Task: estimate the r2SCAN meta-GGA result for tetragonal In$_2$RhMg$_2$ (I4$_1$/amd, tetragonal).
Answer: theoretical bandgap 0.0 eV

Task: estimate the r2SCAN meta-GGA result for orthorhombic AgCaSrSi$_3$ (Fmmm, orthorhombic).
Answer: avg. Bader vol. (Sr) 18.8 Å³, avg. Bader vol. (Ca) 15.0 Å³, avg. Bader vol. (Ag) 26.5 Å³ and avg. Bader vol. (Si) 25.4 Å³

Q: What does r2SCAN meta-GGA give for Heusler LiAg2In (Fm-3m) (remark: metallic, and in good metals electrons carry most of the heat)?
A: The B/G is 3.66, the speed of longitudinal sound waves is 3.48 km/s, the transverse elastic wave velocity v$_t$ is 1.56 km/s, the mean sound velocity v$_m$ is 1.76 km/s, the θ$_D$ is 201 K and the theoretical minimum κ$_L$ is 0.54 W/m·K.

Q: What does r2SCAN meta-GGA give for hexagonal Rh$_7$Mg$_4$La$_{23}$ (P6$_3$mc, hexagonal)?
A: The formation enthalpy is -0.4 eV per atom.

Q: What does r2SCAN meta-GGA give for monoclinic PtPd$_6$Ta$_2$ (C2/m, monoclinic)?
A: The formation enthalpy is -0.4 eV per atom.

Task: estimate the r2SCAN meta-GGA result for cubic SnNiMg (F$\bar{4}$3m, cubic).
Answer: number of 3d electrons per nickel atom in filled states 9.0, Ni 3d-band center vs. E$_F$ (occupied states) -1.69 eV, number of 5s electrons per tin atom in filled states 1.6, Sn 5s-band center vs. E$_F$ (occupied states) -7.51 eV, number of 5p electrons per tin atom in filled states 3.4 and Sn 5p-band center vs. E$_F$ (occupied states) -2.77 eV

Task: estimate the r2SCAN meta-GGA result for orthorhombic InLaBa$_2$O$_5$ (Cmc2$_1$, orthorhombic).
Answer: electron effective mass m* 0.45 m_0

Q: What does r2SCAN+rVV10 give for tetragonal Mg$_4$TeSe$_2$S (P$\bar{4}$m2, tetragonal)?
A: The m$_e$* in the ab plane is 0.25 m_0 and the conduction-band effective mass along c is 0.24 m_0.

Q: What does r2SCAN shifted to the HSE06 gap give for cristobalite-type BPO$_4$ (I$\bar{4}$, tetragonal)?
A: The photon energy hν at the 1 per micron onset of direct absorption is 10.48 eV, the theoretical excess of the optical onset over the energy gap is 0.97 eV, the photon energy hν at the 10 per micron onset of direct absorption is 10.91 eV, the coefficient of direct absorption for 589 nm light is 0.00 per μm and the theoretical maximum power conversion efficiency of a 0.5 μm thick solar cell from direct absorption is 0.0 %.

Q: What does r2SCAN+U give for orthorhombic VCdO$_3$ (Pnma, orthorhombic)?
A: The EFG tensor eigenvalue V$_{zz}$ for Cd is 10.1 ×10²¹ V/m², the asymmetry parameter η of the Cd EFG tensor is 0.03, the EFG tensor eigenvalue V$_{zz}$ for V is 9.14 ×10²¹ V/m², the asymmetry parameter η of the V EFG tensor is 0.43, the absolute value of the nuclear quadrupole coupling constant of vanadium is 11.5 MHz and the highest-frequency V NQR line is 2.42 MHz.

Q: What does r2SCAN meta-GGA give for tetragonal PaKOS$_2$ (P4/mmm, tetragonal)?
A: The EFG tensor eigenvalue V$_{zz}$ for K is -0.09 ×10²¹ V/m², the asymmetry parameter η of the K EFG tensor is 0.00, the absolute value of the nuclear quadrupole coupling constant of potassium is 0.132 MHz, the highest-frequency K NQR line is 0.066 MHz, the EFG tensor eigenvalue V$_{zz}$ for Pa is -40.5 ×10²¹ V/m² and the asymmetry parameter η of the Pa EFG tensor is 0.00.

Q: What does r2SCAN+rVV10 give for monoclinic AgBaSbSe$_3$ (C2/c, monoclinic)?
A: The conduction-band effective mass at 9° from the a axis is 0.39 m_0, the electron effective mass along b is 0.78 m_0 and the electron m* at 9° relative to the a–b plane normal is 1.7 m_0.

Q: What does r2SCAN meta-GGA give for tetragonal Al$_3$MgBa (I$\bar{4}$m2, tetragonal)?
A: The σ$_{abs}$/V for a small spherical nanoparticle in water at λ = 400–700 nm is 12 μm²/μm³ and the σ$_{abs}$/V for a small spherical nanoparticle in water at λ = 700–1350 nm is 5.4 μm²/μm³.

Q: What does r2SCAN meta-GGA give for tetragonal Au$_5$Sc$_4$Ca (P4/mmm, tetragonal)?
A: The number of 3d electrons per scandium atom in filled states is 1.9, the Sc 3d-band center vs. E$_F$ (occupied states) is -2.46 eV, the number of 5d electrons per gold atom in filled states is 9.6 and the Au 5d-band center vs. E$_F$ (occupied states) is -5.12 eV.

Q: What does r2SCAN shifted to the HSE06 gap give for X2-Lu$_2$SiO$_5$ (C2/c, monoclinic)?
A: The refractive index at 589 nm for light polarized along b is 1.81, the RI (589 nm, ⊥ bc plane) is 1.82 and the index of refraction along c at a wavelength of 589 nm is 1.84.
Experimentally, it has a refractive index of 1.82 (mean index) and a refractive index of 1.82 (298 K, Ce-activated).

Q: What does r2SCAN meta-GGA give for cubic ZrFe$_2$Ge (Fm$\bar{3}$m, cubic)?
A: The volume is 14 Å³/atom.

Q: What does r2SCAN meta-GGA give for Ti4InC2Te (P-6m2)?
A: The number of 2p electrons per carbon atom in filled states is 3.4, the C 2p-band center vs. E$_F$ (occupied states) is -3.51 eV, the number of 5s electrons per tellurium atom in filled states is 1.7, the Te 5s-band center vs. E$_F$ (occupied states) is -12.83 eV, the number of 5p electrons per tellurium atom in filled states is 4.4 and the Te 5p-band center vs. E$_F$ (occupied states) is -4.61 eV.

Task: estimate the r2SCAN+rVV10 result for trigonal Pr$_2$TeS$_2$ (P$\bar{3}$m1, trigonal).
Answer: formation enthalpy -2.2 eV per atom

Task: estimate the r2SCAN meta-GGA result for tetragonal Al$_2$Cu$_2$Ni$_2$TiZr (P$\bar{4}$m2, tetragonal).
Answer: average Bader charge of Zr 1.48 e, average Bader charge of Ti 1.38 e, average Bader charge of Ni -1.50 e, average Bader charge of Cu -1.10 e and average Bader charge of Al 1.18 e

Q: What does r2SCAN meta-GGA give for orthorhombic AlGa$_2$Ca (Pnma, orthorhombic)?
A: The N_3d(E$_F$) of Ca in states/(eV·Ca atom) is 0.20, the N_4s(E$_F$) of Ga in states/(eV·Ga atom) is 0.018, the N_4p(E$_F$) of Ga in states/(eV·Ga atom) is 0.28 and the N_3p(E$_F$) of Al in states/(eV·Al atom) is 0.18.

Q: What does r2SCAN+U give for orthorhombic Pu$_2$CdMgO$_8$ (Cmmm, orthorhombic)?
A: The theoretical direct gap E$_g$^dir is 1.13 eV and the theoretical band gap including spin-orbit coupling is 1.05 eV.

Q: What does r2SCAN+U shifted to the HSE06 gap give for monoclinic NiZnP$_2$O$_7$ (P2$_1$/c, monoclinic)?
A: The long-wavelength refractive index is 1.70, the optical dielectric constant is 2.89, the RI at 589 nm is 1.72, the birefringence Δn at long wavelengths is 0.032, the birefringence at 589 nm is 0.033 and the Abbe number is 68.

Q: What does r2SCAN meta-GGA give for monoclinic HfNF (P2$_1$/c, monoclinic)?
A: The number of 5d electrons per hafnium atom in filled states is 1.8, the occupied Hf 5d band center relative to the valence band maximum is -3.81 eV, the number of 2p electrons per nitrogen atom in filled states is 4.2, the occupied N 2p band center relative to the valence band maximum is -2.58 eV, the number of 2p electrons per fluorine atom in filled states is 5.6 and the occupied F 2p band center relative to the valence band maximum is -6.19 eV.

Q: What does r2SCAN meta-GGA give for orthorhombic NaK$_5$O$_2$Cl$_2$ (Amm2, orthorhombic)?
A: The r²SCAN bandgap excluding SOC is 1.82 eV.